DFT results

Q: What does r²SCAN ΔSCF on r²SCAN+rVV10 geometries give for a surface Si atom (bonded to F and 3 Si, and to N of the adsorbate; 1.2 Å below the adsorbate-free surface's top heavy atom) beside intact adsorbed pyridine on Si(100)-(2×1), with one F on each dimer atom (coverage 0.85 per nm²) (remark: at best metastable, as a reacted form is lower)?
A: The Si 2p3/2 binding energy (referenced to the vacuum level of the adsorbate-free surface, calibrated to one measured line) is 107.00 eV, the E$_B$(Si 2p3/2) − E$_B$(substrate Si 2p3/2) is 1.46 eV, the initial-state contribution to the substrate-referenced silicon 2p3/2 binding-energy shift is 1.11 eV and the core-hole screening contribution to the Si 2p3/2 BE shift relative to the substrate signal is 0.35 eV.